DFT results

1T-tantalum disulfide in #164, sodium at the tantalum position (Na_Ta), 25% Na
functional: DFT (r2SCAN)
electronic density of states near the Fermi level (within about 0.4 eV): 0.193 states/eV per atom

trigonal NbWMoS6 in #156
functional: vdW-DF2
electronic density of states near the Fermi level (within about 0.4 eV): 0.263 states/eV per atom

hexagonal Ti6CuAl in #187
functional: DFT (r2SCAN)
electronic density of states near the Fermi level (within about 0.4 eV): 1.222 states/eV per atom

tetragonal BaSrMg2Si2 in #99
functional: DFT-PBEsol
electronic density of states near the Fermi level (within about 0.4 eV): 0.169 states/eV per atom

tetragonal W2Si in #140, tin at the silicon position (Sn_Si), 1 in 8
functional: r2SCAN-L
electronic density of states near the Fermi level (within about 0.4 eV): 0.591 states/eV per atom

tetragonal V2Ir3Zn in #123, neutral vanadium vacancy (Vac_V), 24-atom cell
functional: SOGGA
electronic density of states near the Fermi level (within about 0.4 eV): 0.761 states/eV per atom

monoclinic Pb3CdSn2Te6 in #6, neutral tin vacancy (V_Sn) (site 1 of 2), 24-atom cell
functional: hybrid DFT (HSE06)
electronic density of states near the Fermi level (within about 0.4 eV): 0.222 states/eV per atom

rhombohedral Ta2PtAl3 in #166, neutral tantalum vacancy (V_Ta), 24-atom cell
functional: DFT (r2SCAN)
electronic density of states near the Fermi level (within about 0.4 eV): 0.451 states/eV per atom

tetragonal Ba2Au7Sn in #115
functional: r2SCAN+SOC
electronic density of states near the Fermi level (within about 0.4 eV): 0.353 states/eV per atom

tetragonal CaInN in #129, neutral calcium vacancy (V_Ca), 24-atom cell
functional: DFT-PBEsol
electronic density of states near the Fermi level (within about 0.4 eV): 0.289 states/eV per atom

Ca8As5S in I-4, Al substituting for As (site 2 of 2), 1 in 10
functional: SOGGA11
electronic density of states near the Fermi level (within about 0.4 eV): 0.077 states/eV per atom

tetragonal Y2Ir3PtSi4 in #115, neutral yttrium vacancy (V_Y), 30-atom cell
functional: DFT-PBEsol
electronic density of states near the Fermi level (within about 0.4 eV): 0.489 states/eV per atom

trigonal Ni2In3 in #164, iridium at the indium position (Ir_In) (6-fold site), 1 in 18
functional: hybrid DFT (HSE06)
electronic density of states near the Fermi level (within about 0.4 eV): 0.333 states/eV per atom

MgMnSi in P4/nmm
functional: DFT-PBEsol
electronic density of states near the Fermi level (within about 0.4 eV): 0.545 states/eV per atom
electron spin polarization in an energy window around EF: -10.40 %
maximum spin magnetic moment on a single atom: 1.785 μB

monoclinic Ti5VC3N3 in #6, neutral titanium vacancy (Vac_Ti) (next to 1 C and 5 N), 24-atom cell
functional: DFT (LDA)
electronic density of states near the Fermi level (within about 0.4 eV): 0.302 states/eV per atom

orthorhombic Zr5Ga2Sb in #69, neutral gallium-on-antimony antisite (Ga_Sb), 32-atom cell
functional: hybrid DFT (HSE06)
electronic density of states near the Fermi level (within about 0.4 eV): 0.874 states/eV per atom

tetragonal Mg9In2Al in #123, neutral aluminum self-interstitial (Al_i), 48-atom cell
functional: DFT-PBEsol
electronic density of states near the Fermi level (within about 0.4 eV): 0.397 states/eV per atom

tetragonal Y3Pd12Ag in #123, neutral yttrium vacancy (V_Y) (site 1 of 2), 32-atom cell
functional: hybrid DFT (HSE06)
electronic density of states near the Fermi level (within about 0.4 eV): 0.511 states/eV per atom

Ti4O5 in I4/m
functional: GFN1-xTB (tight binding)
electronic density of states near the Fermi level (within about 0.4 eV): 2.155 states/eV per atom

cubic RhSn2 in #225, antimony at the tin position (Sb_Sn), 1 in 16
functional: DFT-PBEsol
electronic density of states near the Fermi level (within about 0.4 eV): 0.369 states/eV per atom

Ca3PdIn3Ge2 in P31m
functional: HSEsol
remark: doubtful: the k-mesh, or the interpolation on it, may be too coarse
electronic density of states near the Fermi level (within about 0.4 eV): 0.245 states/eV per atom

nine-layer rhombohedral barium ruthenate, bismuth at the barium position (Bi_Ba) (site 2 of 2), 1 in 6
functional: r2SCAN+SOC
electronic density of states near the Fermi level (within about 0.4 eV): 0.525 states/eV per atom

trigonal Sc3PdCu8 in #156
functional: DFT (r2SCAN)
electronic density of states near the Fermi level (within about 0.4 eV): 0.575 states/eV per atom

trigonal silver indium selenide in #156, chlorine at the selenium position (Cl_Se) (next to 3 Ag and 1 In), 1 in 18
functional: DFT-PBEsol
electronic density of states near the Fermi level (within about 0.4 eV): 0.195 states/eV per atom